PBEsol on HSE06 geometries predicts that an oxygen interstitial defect adjacent to an oxygen interstitial defect in beta-Si₃N₄ (charge -1, spin 1/2, about C1 symmetry, nucleus: N with 3 Si at 1.68 to 1.73 Å, 2.39 Å from the atom with the most spin) has an isotropic ¹⁴N hfcc of 17.0 MHz, a ¹⁴N anisotropic hyperfine constant b (A∥ = a + 2b) of 3.96 MHz, a quadrupolar coupling constant C_Q for nitrogen-14 of -1.63 MHz and a Voronoi spin population of the atom of 0.075 electrons. PBEsol on HSE06 geometries predicts that a hydrogen interstitial defect in wurtzite GaN (No. 186) (charge 0, spin 1/2, about C3v symmetry, nucleus: N with 4 Ga at 1.94 to 1.95 Å, 5.18 Å from the atom with the most spin, mean of 3 alike) (remark: this charge is never the stable one) has an isotropic ¹⁴N hfcc of 3.25 MHz, a ¹⁴N anisotropic hyperfine constant b (A∥ = a + 2b) of 0.38 MHz, a quadrupolar coupling constant C_Q for nitrogen-14 of 0.06 MHz and a Voronoi spin population of the atom of 0.008 electrons. HSE gives a fluorine dopant on an oxygen site adjacent to a missing silicon atom in Si₂N₂O (No. 36) (charge -2, spin 1/2, about C1 symmetry, nucleus: N with 2 Si at 1.62 to 1.63 Å, 3.0 Å from the atom with the most spin) an isotropic ¹⁴N hfcc of 18.0 MHz, a ¹⁴N anisotropic hyperfine constant b (A∥ = a + 2b) of 3.17 MHz, a quadrupolar coupling constant C_Q for nitrogen-14 of -1.16 MHz, a η of 0.84, a Voronoi spin population of the atom of 0.064 electrons and a local s-channel spin population (PAW-sphere projection) of 0.007 electrons. r2SCAN on HSE06 geometries predicts that a boron–nitrogen divacancy in c-BN (charge +2, spin 1, about C3v symmetry, nucleus: N with 3 B at 1.52 to 1.53 Å, with the most spin, mean of 3 alike) (remark: in a test radical the isotropic part was over 25% off the all-electron value) has an isotropic ¹⁴N hfcc of 31.6 MHz and a ¹⁴N anisotropic hyperfine constant b (A∥ = a + 2b) of 14.2 MHz. PBEsol on HSE06 geometries gives N on O's site next to interstitial H in α-Al2O3 (R-3c) (charge -1, spin 1/2, about C1 symmetry, nucleus: N with 4 Al at 1.82 to 1.89 Å, part of the defect, 3.55 Å from the atom with the most spin) (remark: this charge is never the stable one) an isotropic ¹⁴N hfcc of -0.05 MHz, a ¹⁴N anisotropic hyperfine constant b (A∥ = a + 2b) of 0.09 MHz, a quadrupolar coupling constant C_Q for nitrogen-14 of -0.53 MHz and a Voronoi spin population of the atom of 0.000 electrons. PBEsol on HSE06 geometries gives substitutional boron adjacent to substitutional nitrogen in diamond cubic Si (charge -1, spin 1/2, about C3v symmetry, nucleus: N with 3 Si at 1.83 to 1.84 Å, part of the defect, 3.48 Å from the atom with the most spin) (remark: sensitive to the k-mesh) an isotropic ¹⁴N hfcc of 36.0 MHz, a ¹⁴N anisotropic hyperfine constant b (A∥ = a + 2b) of 0.08 MHz, a quadrupolar coupling constant C_Q for nitrogen-14 of -2.95 MHz and a Voronoi spin population of the atom of 0.027 electrons. DD-PBE0 on HSE06 geometries predicts that a nitrogen interstitial defect in cubic diamond (C) (charge 0, spin 1/2, about C2v symmetry, nucleus: N with 3 C at 1.27 to 1.38 Å, part of the defect, 1.27 Å from the atom with the most spin) has an isotropic ¹⁴N hfcc of -9.36 MHz, a ¹⁴N anisotropic hyperfine constant b (A∥ = a + 2b) of 0.75 MHz, a quadrupolar coupling constant C_Q for nitrogen-14 of -7.19 MHz and a Voronoi spin population of the atom of 0.009 electrons. PBEsol on HSE06 geometries predicts that a fluorine dopant on a carbon site adjacent to a nitrogen dopant on a carbon site in 4H-SiC (4H polytype, charge -1, spin 1/2, on the hexagonal site of C and the quasi-cubic site of C, about C1 symmetry, nucleus: N with 3 Si at 1.73 to 1.80 Å, part of the defect, 3.96 Å from the atom with the most spin) has an isotropic ¹⁴N hfcc of -0.07 MHz, a ¹⁴N anisotropic hyperfine constant b (A∥ = a + 2b) of 0.10 MHz, a quadrupolar coupling constant C_Q for nitrogen-14 of -2.84 MHz and a Voronoi spin population of the atom of 0.001 electrons. DD-PBE0 on HSE06 geometries predicts that C on N's site in wurtzite AlN (P63mc) (charge 0, spin 1/2, about Cs symmetry, nucleus: N with 4 Al at 1.89 to 1.92 Å, 3.08 Å from the atom with the most spin) has an isotropic ¹⁴N hfcc of 7.48 MHz, a ¹⁴N anisotropic hyperfine constant b (A∥ = a + 2b) of 3.37 MHz, a quadrupolar coupling constant C_Q for nitrogen-14 of 0.46 MHz and a Voronoi spin population of the atom of 0.062 electrons. r2SCAN on HSE06 geometries predicts that a nitrogen interstitial defect in monoclinic ZrO₂ (No. 14) (charge +2, spin 1/2, about C1 symmetry, nucleus: N with 2 O at 1.35 to 1.36 Å and 3 Zr at 2.41 to 2.93 Å, part of the defect and with the most spin) (remark: in a test radical the isotropic part was over 25% off the all-electron value) has an isotropic ¹⁴N hfcc of 61.4 MHz and a ¹⁴N anisotropic hyperfine constant b (A∥ = a + 2b) of 42.3 MHz. r2SCAN on HSE06 geometries gives a nitrogen interstitial defect in HfZrO₄ (No. 7) (polar orthorhombic phase, Hf and Zr in alternate (001) planes, charge -2, spin 1/2, about C1 symmetry, nucleus: N with 1 O at 2.05 Å, 2 Zr at 2.11 to 2.27 Å and 2 Hf at 2.11 to 2.46 Å, part of the defect and with the most spin) (remark: this charge is never the stable one; in a test radical the isotropic part was over 25% off the all-electron value) an isotropic ¹⁴N hfcc of 38.7 MHz and a ¹⁴N anisotropic hyperfine constant b (A∥ = a + 2b) of 31.5 MHz.